Crystal, Case, Method, Remark, Thermodynamic charge-state transition energy (+2/+1) measured from the valence band top of amorphous InGaZnO₄ [eV]
"missing O atom with Se added, near the boundary of amorphous SiO₂ on amorphous InGaZnO₄ (model 2)", distance from interface 1 into the amorphous InGaZnO₄: 0.5 Å, DFT-r2SCAN, one site in one model; a metastable level in HSE06; the glass itself may hold the carrier; the defect moves or rebonds away from this site; includes a wider rearrangement of the stack; the same calculation in HSE06 missed its lab check, 1.10